Computed values

At the GW (G0W0 from PBE) level, B4 magnesium monoxide shows a calculated smallest direct gap of 5.679 eV. Experimentally, MgO (magnesia, Fm-3m) has a band gap of 7.8 eV.